RPBE on rescaled r²SCAN geometries gives a freestanding 0.76-nm-thick (111)-oriented thin film of cubic CoSi in P213, No. 198 (O-covered top face (3 atoms per nm², ordered), Co termination cut 0.71 Å above the next Si layer, opposite face unlike it, 12 atomic planes, current along [10-1] at 300 K) (remark: not checked against measurements; functionals differ widely on its moments) a ballistic conductance per unit width for a Fermi level shift of -0.2 eV of 1.67 G₀/nm, a ballistic conductance per unit width for a Fermi level shift of -0.1 eV of 2.10 G₀/nm, a ballistic conductance per unit width for a Fermi level shift of +0.1 eV of 2.61 G₀/nm and a ballistic conductance per unit width for a Fermi level shift of +0.2 eV of 2.58 G₀/nm.

PBEsol on rescaled r²SCAN geometries gives a freestanding 0.83-nm-thick (110)-oriented thin film of orthorhombic HfSi2 in Cmcm, No. 63 (14 atomic planes, both surfaces truncated at the Si plane 0.38 Å above the next Si plane, current in the [1-10] direction at 300 K) (remark: not checked against measurements) a ballistic conductance per unit width for a Fermi level shift of -0.2 eV of 3.93 G₀/nm, a ballistic conductance per unit width for a Fermi level shift of -0.1 eV of 3.64 G₀/nm, a ballistic conductance per unit width for a Fermi level shift of +0.1 eV of 2.34 G₀/nm and a ballistic conductance per unit width for a Fermi level shift of +0.2 eV of 2.50 G₀/nm.

PBEsol + non-self-consistent spin-orbit coupling on rescaled r²SCAN geometries gives a freestanding 1.25-nm-thick (110)-oriented thin film of cubic PtAl2 in Fm-3m, No. 225 (6-layer slab at 300 K, current in the [1-10] direction) (remark: not checked against measurements) a width-normalized ballistic conductance of 10.1 G₀/nm, a G_ballistic/A of 0.624 ×10¹⁵ S/m², a specific ballistic conductance (G/A) divided by its bulk value of 0.728 and a σ/σ_bulk (same constant τ) of 0.491.

r2SCAN gives a freestanding 2.92-nm-thick (111)-oriented thin film of cubic TaN in Fm-3m, No. 225 (conduction along [1-21] at 300 K, 23 layers of atoms, each face ending in tantalum) (remark: not checked against measurements) a ballistic conductance per unit width for a Fermi level shift of -0.2 eV of 34.9 G₀/nm, a ballistic conductance per unit width for a Fermi level shift of -0.1 eV of 34.1 G₀/nm, a ballistic conductance per unit width for a Fermi level shift of +0.1 eV of 34.7 G₀/nm and a ballistic conductance per unit width for a Fermi level shift of +0.2 eV of 37.2 G₀/nm.

RPBE on rescaled r²SCAN geometries gives a freestanding 2.97-nm-thick (111)-oriented thin film of cubic OsSi in Pm-3m, No. 221 (conduction along [10-1] at 300 K, 35 layers of atoms, each face ending in silicon) (remark: not checked against measurements) a width-normalized ballistic conductance of 15.4 G₀/nm, a G_ballistic/A of 0.397 ×10¹⁵ S/m², a specific ballistic conductance (G/A) divided by its bulk value of 0.826 and a σ/σ_bulk (same constant τ) of 0.563.

PBEsol + non-self-consistent spin-orbit coupling on rescaled r²SCAN geometries gives a free-standing 0.84 nm thick (11-20) film of Pd2Al3 in P-3m1 (4 atomic layers, 300 K, current along [1-100]) (remark: not checked against measurements) a ballistic conductance per unit width for a Fermi level shift of -0.2 eV of 6.51 G₀/nm, a ballistic conductance per unit width for a Fermi level shift of -0.1 eV of 6.06 G₀/nm, a ballistic conductance per unit width for a Fermi level shift of +0.1 eV of 6.70 G₀/nm and a ballistic conductance per unit width for a Fermi level shift of +0.2 eV of 6.57 G₀/nm.

RPBE on rescaled r²SCAN geometries gives a freestanding 2.88-nm-thick (101)-oriented thin film of tetragonal Al3Ti in I4/mmm, No. 139 (D0₂₂ phase, N = 33 layers, Al-terminated both sides, cut at 0.87 Å above the next Al layer, 300 K, j ∥ [1-1-1]) (remark: not checked against measurements) a width-normalized ballistic conductance of 15.3 G₀/nm, a G_ballistic/A of 0.406 ×10¹⁵ S/m², a specific ballistic conductance (G/A) divided by its bulk value of 0.808 and a σ/σ_bulk (same constant τ) of 0.661.

r2SCAN gives a free-standing 1.27 nm thick (101) film of Os2Al3 in I4/mmm (21 atomic layers, both faces Al-terminated and cut 0.59 Å above the next Al layer, 300 K, current along [1-1-1]) (remark: not checked against measurements; magnetic here, unlike the bulk, perhaps spuriously; functionals differ widely on its moments) a width-normalized ballistic conductance of 3.50 G₀/nm, a G_ballistic/A of 0.213 ×10¹⁵ S/m², a specific ballistic conductance (G/A) divided by its bulk value of 0.709, a σ/σ_bulk (same constant τ) of 0.542 and a G↑/(G↑ + G↓) in the ballistic limit (↑ = majority spin) of 51 %.

PBEsol on rescaled r²SCAN geometries gives a free-standing 1.39 nm thick (111) film of TiAl in P4/mmm (indices of the four-atom cell, 6 atomic layers, 300 K, current along [11-2]) (remark: not checked against measurements; a lower magnetic state may have been missed) a ballistic conductance per unit width for a Fermi level shift of -0.2 eV of 9.14 G₀/nm, a ballistic conductance per unit width for a Fermi level shift of -0.1 eV of 9.39 G₀/nm, a ballistic conductance per unit width for a Fermi level shift of +0.1 eV of 9.18 G₀/nm and a ballistic conductance per unit width for a Fermi level shift of +0.2 eV of 9.01 G₀/nm.

r2SCAN gives a freestanding 0.32-nm-thick (11-20)-oriented thin film of hexagonal Pd2Si in P-62m, No. 189 (asymmetric slab of 5 atomic layers, Pd-terminated top surface cut 0.44 Å above the next Pd plane, T = 300 K, transport along [1-100]) (remark: not checked against measurements) a ballistic conductance per unit width for a Fermi level shift of -0.1 eV of 1.22 G₀/nm, a ballistic conductance per unit width for a Fermi level shift of +0.1 eV of 1.97 G₀/nm and a ballistic conductance per unit width for a Fermi level shift of +0.2 eV of 2.35 G₀/nm.

RPBE on rescaled r²SCAN geometries predicts that a freestanding 0.43-nm-thick (10-11)-oriented thin film of hexagonal NbSi2 in P6222, No. 180 (11 atomic planes, both surfaces truncated at the Si plane 0.67 Å above the next Si plane, current in the [11-2-3] direction at 300 K) (remark: not checked against measurements; the relaxation wasn't fully converged; functionals differ widely on its moments; very sensitive to the Fermi level) has a ballistic conductance per unit width for a Fermi level shift of -0.2 eV of 2.01 G₀/nm, a ballistic conductance per unit width for a Fermi level shift of -0.1 eV of 1.66 G₀/nm, a ballistic conductance per unit width for a Fermi level shift of +0.1 eV of 2.05 G₀/nm and a ballistic conductance per unit width for a Fermi level shift of +0.2 eV of 1.58 G₀/nm.

r2SCAN predicts that a freestanding 1.16-nm-thick (0001)-oriented thin film of hexagonal Al3Ir in P63/mmc, No. 194 (9 atomic layers thick, Al outermost and Al/Ir second on each side, 1.32 Å apart before relaxation, current in the [1-100] direction at 300 K) (remark: not checked against measurements; magnetic here, unlike the bulk, perhaps spuriously) has a width-normalized ballistic conductance of 5.89 G₀/nm, a G_ballistic/A of 0.393 ×10¹⁵ S/m², a specific ballistic conductance (G/A) divided by its bulk value of 1.68, a σ/σ_bulk (same constant τ) of 2.06 and a G↑/(G↑ + G↓) in the ballistic limit (↑ = majority spin) of 69 %.

PBEsol + non-self-consistent spin-orbit coupling on rescaled r²SCAN geometries predicts that a free-standing 1.86 nm thick (110) film of RuSi in Pm-3m (9 atomic layers, 300 K, current along [001]) (remark: not checked against measurements) has a ballistic conductance per unit width for a Fermi level shift of -0.2 eV of 15.1 G₀/nm, a ballistic conductance per unit width for a Fermi level shift of -0.1 eV of 15.6 G₀/nm, a ballistic conductance per unit width for a Fermi level shift of +0.1 eV of 14.9 G₀/nm and a ballistic conductance per unit width for a Fermi level shift of +0.2 eV of 13.9 G₀/nm.

PBEsol on rescaled r²SCAN geometries gives a freestanding 1.09-nm-thick (112)-oriented thin film of tetragonal NbP in I41md, No. 109 (10 atomic planes, asymmetric terminations, Nb-terminated upper surface with an ordered array of 3.4 N adatoms per nm², 300 K, current parallel to [1-10]) (remark: not checked against measurements; functionals differ widely on its moments; very sensitive to the Fermi level) a width-normalized ballistic conductance of 2.11 G₀/nm, a G_ballistic/A of 0.151 ×10¹⁵ S/m², a specific ballistic conductance (G/A) divided by its bulk value of 2.10, a σ/σ_bulk (same constant τ) of 0.648 and a ballistic conductance relative to the clean film along the same crystal direction of 0.573.

PBEsol on rescaled r²SCAN geometries gives a freestanding 1.24-nm-thick (111)-oriented thin film of orthorhombic TiSi2 in Fddd, No. 70 (a the shortest and c the longest lattice parameter, 20-atomic-layer film, Si-terminated top and bottom by a cut 0.28 Å above the next Si layer, Cl coverage of 4.4 atoms/nm² as an ordered layer on the top face, temperature 300 K, transport direction [1-10]) (remark: not checked against measurements) a ballistic conductance per unit width for a Fermi level shift of -0.2 eV of 6.81 G₀/nm, a ballistic conductance per unit width for a Fermi level shift of -0.1 eV of 6.85 G₀/nm, a ballistic conductance per unit width for a Fermi level shift of +0.1 eV of 6.24 G₀/nm and a ballistic conductance per unit width for a Fermi level shift of +0.2 eV of 5.84 G₀/nm.

PBEsol on rescaled r²SCAN geometries gives a free-standing 0.78 nm thick (10-10) film of TaSi2 in P6222 (11 atomic layers, both faces Si-terminated and cut 0.66 Å above the next Si layer, 300 K, current along [1-210]) (remark: not checked against measurements) a ballistic conductance per unit width for a Fermi level shift of -0.2 eV of 4.35 G₀/nm, a ballistic conductance per unit width for a Fermi level shift of -0.1 eV of 2.69 G₀/nm, a ballistic conductance per unit width for a Fermi level shift of +0.1 eV of 2.87 G₀/nm and a ballistic conductance per unit width for a Fermi level shift of +0.2 eV of 2.30 G₀/nm.